{"formula": "gas-phase reaction MoO2Br2 + Si(NH2)(OSiH3)3 → MoO2(NH2)Br + SiBr(OSiH3)3", "case": "second reactant: a molecular model of an amino group on oxide; surface modeled: silicon oxynitride", "xc": "transition-state theory with Eckart tunneling on r2SCAN-D4//ωB97X-D3(BJ)", "remark": "not checked against measurements; another of the model's groups binds in the highest saddle, which may lie too low", "log10 rate constant (cm3 molecule-1 s-1, 100 °C, high-P limit)": -24.2, "log10 rate constant (cm3 molecule-1 s-1, 200 °C, high-P limit)": -23.0, "log10 rate constant (cm3 molecule-1 s-1, 300 °C, high-P limit)": -22.2, "log10 rate constant (cm3 molecule-1 s-1, 400 °C, high-P limit)": -21.6}
{"formula": "reaction of NbBr₅ with HI to form NbBr₄I and HBr in the gas phase", "xc": "transition-state theory with Eckart tunneling on r2SCAN-D4//ωB97X-D3(BJ)", "remark": "the same calculation in ωB97M-V missed its lab check on rates", "log10 rate constant (cm3 molecule-1 s-1, 100 °C, high-P limit)": -15.9, "log10 rate constant (cm3 molecule-1 s-1, 200 °C, high-P limit)": -15.4, "log10 rate constant (cm3 molecule-1 s-1, 300 °C, high-P limit)": -15.0, "log10 rate constant (cm3 molecule-1 s-1, 400 °C, high-P limit)": -14.7}
{"formula": "vapor-phase oxidative addition (OA) step PtCl₂(CO) + SiH₄ → PtH(SiH₃)Cl₂(CO)", "xc": "transition-state theory with Eckart tunneling on PW6B95-D3(BJ)//ωB97X-D3(BJ)", "remark": "the same calculation in ωB97M-V missed its lab check on rates; in ωB97M-V at 300 °C it's limited by collisions, so only an upper bound; part of the path wasn't followed, so the barrier may be higher; overstated, as the saddle lies below the reactants; may be far slower at low pressure", "log10 rate constant (cm3 molecule-1 s-1, 100 °C, high-P limit)": -9.4, "log10 rate constant (cm3 molecule-1 s-1, 200 °C, high-P limit)": -9.3, "log10 rate constant (cm3 molecule-1 s-1, 300 °C, high-P limit)": -9.3, "log10 rate constant (cm3 molecule-1 s-1, 400 °C, high-P limit)": -9.3}
{"formula": "the gas-phase reaction SiCl3(CH2CH2CH3) + cyclo[OSiH2OSiH2OSiH2OSiH2] → SiCl2(CH2CH2CH3)(OSiH2OSiH2OSiH2OSiH2Cl)", "case": "second reactant: a molecular model of a siloxane ring of four Si; surface modeled: silica", "xc": "transition-state theory with Eckart tunneling on r2SCAN-D4//ωB97X-D3(BJ)", "remark": "not checked against measurements; part of the path wasn't followed, so the barrier may be higher", "log10 rate constant (cm3 molecule-1 s-1, 100 °C, high-P limit)": -33.3, "log10 rate constant (cm3 molecule-1 s-1, 200 °C, high-P limit)": -29.8, "log10 rate constant (cm3 molecule-1 s-1, 300 °C, high-P limit)": -27.5, "log10 rate constant (cm3 molecule-1 s-1, 400 °C, high-P limit)": -25.8}